Calculated properties

crystal	symmetry	functional	remark	magnetic moment per atom [μ_B/atom]
DyCu4Al8	I4/mmm	r2SCAN	4f moments left out	0.0
sulphotsumoite (Bi3Te2S)	-	rev-vdW-DF2	-	0.0
Tl2S3	Cc	r²SCAN+rVV10	-	0.0
Li3Mg5GeSb3	#160	r2SCAN	-	0.0
Sb2TeSe2	#160	r²SCAN+rVV10	-	0.0
BaSrCaMoO6	#216	r2SCAN	-	0.0
CaPdBi2	#129	r²SCAN+rVV10	-	0.0
ScOs2Si2	#139	r2SCAN	-	0.0